First-principles data

| Compound | Case | Theory | Remark | Segregation energy from its most stable site in bulk Ru (negative if bound) (most stable site) [eV] |
|---|---|---|---|---|
| P at a (112̄3)[11̄00] STGB in hcp Ru | segregant areal density 1.21 nm^-2 | DFT (PBEsol) | the same calculation in r2SCAN missed its lab check | -1.69 |